DFT results

compound, symmetry, theory, remark, result, experimental value
Sc₅Co₄Ge, "P4/mmm, No. 123", DFT-LDA, doubtful, lowest optical phonon frequency at Γ (imaginary shown as negative) 60.07 1/cm, -
BaSrTi₂O₆ (BST50), "Pmm2, No. 25", DFT (PBEsol), -, lowest optical phonon frequency at Γ (imaginary shown as negative) -70.08 1/cm; mean electronic dielectric constant ε∞ 6.292; polarization-averaged long-wavelength refractive index 2.508, "Ba0.5Sr0.5TiO3 (alloy, Pm-3m): electronic permittivity 5.72 (298 K, square of refractive index, film deposited at 40% OMR, refractive index squared), refractive index 2.37 (film, at 600 nm, 298 K)"
C₆H₁₈B₃Cl₆N₃Ge₃, "R3c, No. 161", SevenNet-0+D3(BJ) (machine-learned potential), -, lowest optical phonon frequency at Γ (imaginary shown as negative) 37.03 1/cm, -
Sr2ZnO3, P-3m1, DFT (PBEsol), -, lowest optical phonon frequency at Γ (imaginary shown as negative) -30.35 1/cm; mean electronic dielectric constant ε∞ 4.535; polarization-averaged long-wavelength refractive index 2.130; linear birefringence (e-ray index minus o-ray index) -0.065, -
Sn4B2TeSe, P-6m2, DFT (PBEsol), -, lowest optical phonon frequency at Γ (imaginary shown as negative) 41.38 1/cm, -
Ta₄CO₂N, "P4/mmm, No. 123", MACE-MPA-0 (machine-learned potential), doubtful: it relaxed to a cell whose proportions differ from the given one's by over 8%, lowest optical phonon frequency at Γ (imaginary shown as negative) 28.32 1/cm, -
Au2CdGeSe3Te, Cm, MACE-MPA-0 (machine-learned potential), -, lowest optical phonon frequency at Γ (imaginary shown as negative) 11.80 1/cm, -
Ca₂ScRuO₆, "C2/m, No. 12", MACE-MPA-0 (machine-learned potential), -, lowest optical phonon frequency at Γ (imaginary shown as negative) 88.45 1/cm, -
Zr3MoCo2Cu2, P4mm, SevenNet-l3i5 (machine-learned potential), doubtful: it relaxed to a cell whose proportions differ from the given one's by over 8%, lowest optical phonon frequency at Γ (imaginary shown as negative) 42.10 1/cm, -
KAlSe₂, "I4/mcm, No. 140", PBEsol+D3(BJ), -, lowest optical phonon frequency at Γ (imaginary shown as negative) 88.56 1/cm, -
AuRhO₂, "P6₃/mmc, No. 194", SevenNet-0 (machine-learned potential), -, lowest optical phonon frequency at Γ (imaginary shown as negative) 43.13 1/cm, -
Y2SSe2, R3m, SevenNet-l3i5+D3(BJ) (machine-learned potential), -, lowest optical phonon frequency at Γ (imaginary shown as negative) 58.05 1/cm, -